First-principles data

Formula & Space group & Theory & net spin moment [μ_B/atom] \\
\hline
CoCrO4 & Cmcm & DFT-r2SCAN & 0.00 \\
hexagonal OSn$_3$Ti$_5$ & No. 193 & DFT-PBEsol & 0.00 \\
tetragonal Cu$_2$GeMgSe$_4$ & No. 121 & DFT-r2SCAN & 0.00 \\
LiMgGe & F-43m & DFT-r2SCAN & 0.00 \\
tetragonal AsBaCdF & No. 129 & r2SCAN+rVV10 & 0.00 \\
orthorhombic S$_2$Ta$_3$ & No. 39 & DFT-r2SCAN & 0.00 \\
monoclinic Cs$_2$Mg$_3$P$_4$Sn & No. 8 & HSEsol & 0.00 \\
orthorhombic Mg$_3$Pt$_4$Sc & No. 51 & DFT-r2SCAN & 0.00 \\
cubic ordered Mg$_{0.25}$Zn$_{0.75}$Se & No. 215 & DFT-HSE06 & 0.00 \\
1T-PtSe2 & P-3m1 & optB86b-vdW & 0.00 \\
Sr6YGa(BO3)6 & R-3 & DFT-r2SCAN & 0.00 \\
hexagonal GaNi$_3$Ta$_2$ & No. 194 & DFT-r2SCAN & 0.42 \\